At the HISS level, a CaNiSi$_2$(11-20) slab in P6$_3$/mmc, No. 194 (3.8 Å film) (remark: doubtful: it includes the strain energy of another functional's geometry) shows a surface energy γ of 1.23 J/m2. According to N12, the (010) surface of BaCo2Ga5 in Immm (10.3 Å film) (remark: doubtful: it includes the strain energy of another functional's geometry) has a surface energy γ of 1.15 J/m2. According to HSE06 hybrid DFT, a PdNi(11-20) slab in P3m1, No. 156 (7.9 Å film) (remark: doubtful: it includes the strain energy of another functional's geometry) has a surface energy γ of 1.46 J/m2. At the DFT (PBEsol) level, an ordered Mg$_{0.5}$Hg$_{0.25}$Zn$_{0.25}$S(100) slab in I-42m, No. 121 (11.3 Å film) shows a surface energy γ of 0.99 J/m2.